DFT results

With r2SCAN, we obtain for MgGaCrS₄ (Imma) a maximum sphere-projected spin moment of 2.76 Bohr magnetons and an energy difference E_non-AM − E_AM between the most stable non-altermagnetic and altermagnetic orders of -30 meV per magnetic atom.

Calculations on LaCoN (P4₂/mmc) with r2SCAN yield a 5d orbital population per La atom (occupied states) of 1.9, a DOS-weighted average of E − E_F over occupied La 5d states of -2.73 eV, a 4f orbital population per La atom (occupied states) of 0.2, a DOS-weighted average of E − E_F over occupied La 4f states of -2.02 eV, a 3d orbital population per Co atom (occupied states) of 7.6 and a DOS-weighted average of E − E_F over occupied Co 3d states of -2.22 eV.

Calculations on BaCa₃Pt (Pm3̄m) with r2SCAN yield a local magnetic moment on Ba of 0.18 Bohr magnetons and a local magnetic moment on Pt of 0.10 Bohr magnetons.

With r2SCAN, we obtain for FeCo5 (P4/mmm) an average net Bader charge per Fe atom of 0.19 e and an average net Bader charge per Co atom of -0.04 e.

With r2SCAN+rVV10, we obtain for Rb3HoAc2Te6 (C2/m) an E_f of -1.71 eV atom⁻¹.

With r2SCAN, we obtain for ScPdAs (P6̄2m) a ratio of absorption cross-section to particle volume for a small sphere suspended in water at wavelengths of 400 to 700 nm of 13 μm²/μm³ and a ratio of absorption cross-section to particle volume for a small sphere suspended in water at wavelengths of 700 to 1350 nm of 3.7 μm²/μm³.

Calculations on La₂Pd₅Ag (I4/mmm) with r2SCAN yield a bare intraband plasma frequency ħω_p of 4.21 eV, a lowest of the three principal unscreened plasma energies of 4.04 eV, a first (lowest) plasmon energy of 0.85 eV, a width of the transparency window above the plasmon of 0.14 eV, a solar absorptance α_s (opaque) of 50 % and a luminous transmittance T_lum for a 10 nm thin film of 19 %.

With r2SCAN, we obtain for Sr₄Ir₃C₅ (C2/m) a Sr 4d partial density of states at the Fermi level per eV per Sr atom of 0.23, an Ir 5d partial density of states at the Fermi level per eV per Ir atom of 0.62 and a C 2p partial density of states at the Fermi level per eV per C atom of 0.20.